We ran PBEsol+D3(BJ) on substitutional Si on the Al site in SnAl$_{2}$Sr$_{3}$O$_{9}$ [P$\bar{3}$m1, #164] (with 25% silicon) (remark: doubtful: the average over energy may be far from the value at the Fermi level itself, and can even change the other way) and found that its density of states within about 0.4 eV of the Fermi energy is 0.473 states/eV per atom.
We ran PBEsol on substitutional Ce on the Gd site in CuGdO$_{2}$ [P6$_{3}$/mmc, #194] (site fraction 1/8) and found that its lattice parameter along the a axis is 3.609 angstrom, its unit-cell parameter c is 11.23 angstrom, its average bond length at the dopant site (6 nearest neighbors) is 2.346 angstrom and its atomic volume change ΔΩ/Ω$_{0}$ is 0.904 %.